Compound	Symmetry	System	Functional	Result
TaMo	-	(010)-oriented film, about 14 Å thick ({110} on the underlying cubic axes), with Ti for the outermost Ta	DFT (PBEsol)	nearest-neighbor distance averaged over all atoms 2.704 angstrom; thickness excluding van der Waals radii 11.42 angstrom; distance from a substituted site to the nearest host atom in the film 2.738 angstrom
TiSiC₂	P6₃mc	(11-20) facet, 8.1 Å film	DFT (PBEsol)	nearest-neighbor distance averaged over all atoms 1.883 angstrom; film thickness measured between the outermost atomic centers 6.699 angstrom; shortest interatomic distance 1.800 angstrom